First-principles data

Within PBE0-D3(BJ)/SMD//B3LYP-D4 with no outer waters and a literature proton hydration energy, the aqueous equilibrium [In(C2H8N2)(H2O)4]³⁺ ⇌ [In(C2H8N2)(OH)(H2O)3]²⁺ + H⁺ (ligand, in any protonation state: ethylenediamine) (remark: the same calculation in ωB97M-V/SMD missed its lab check; the method's mean absolute error on like measurements is 4.1 log units) is found to have a pKa at 25 °C of 1.5. Within r²SCAN+rVV10, the reaction SiH3Cl(g) → SiH2Cl* + H* (dissociative adsorption) at the two atoms of one dimer (bare Si and bare Si) on Si(001) 2x1 (rest of the surface covered with Cl) (calculated in a cell of 2.36 square nanometers) is found to have a length of the new Si-Si bond in the product of 2.36 Å and a length of the new H-Si bond in the product of 1.49 Å. H<sub>3</sub>O⁺-assisted hydrolysis of Si(NH<sub>2</sub>)<sub>3</sub>–N(CH<sub>3</sub>)SiH<sub>3</sub> (a cluster mimicking SiCN) at the Si–N bond in water (1 M etchant, 3 more waters treated explicitly, associative channel) was studied in ωB97M-V/SMD//B3LYP-D4 (remark: this method missed its lab check), where its Gibbs energy of the third intermediate relative to the separated reactants (adduct, 25 °C) equals -76.6 kJ/mol, its Gibbs energy of the fourth transition state relative to the separated reactants (Si-O forms and 2 H transfers, 25 °C) equals -7.0 kJ/mol, its Gibbs energy of the fourth intermediate relative to the separated reactants (adduct, 25 °C) equals -89.6 kJ/mol, its Gibbs energy of the fifth intermediate relative to the separated reactants (adduct, 25 °C) equals -55.6 kJ/mol, its Gibbs energy of the sixth transition state relative to the separated reactants (H transfer, 25 °C) equals -53.8 kJ/mol and its Gibbs energy of the sixth intermediate relative to the separated reactants (adduct, 25 °C) equals -65.1 kJ/mol. SiCl2 adsorbed on Si-terminated PtSi(011) (axes b < a < c) was studied in detailed balance with unit sticking on rev-vdW-DF2 (remark: this method missed its lab check on binding energies), where its log10 of the desorption rate constant in s⁻¹ (200 °C) equals -4.5, its log10 of the desorption rate constant in s⁻¹ (300 °C) equals -0.8 and its log10 of the desorption rate constant in s⁻¹ (400 °C) equals 1.8.